Calculated properties

According to r²SCAN+rVV10, CrTi3Se6S2 (C2/m) (orbitals: Cr S Se Ti) has a relative contribution of titanium s orbitals to the Fermi-level density of states of an unsupported layer of 0.00 % and a Ti-d fraction of N(E_F) for the isolated layer of 21 %.